Computed values

V<sub>2</sub>SiS<sub>4</sub> (Pnma, No. 62) | r2SCAN+rVV10 | volumetric mass density: 3.36 g cm⁻³ | energy above the lowest-energy combination of other phases: -10 meV/atom | cohesive energy (E<sub>coh</sub>): 4.96 eV per atom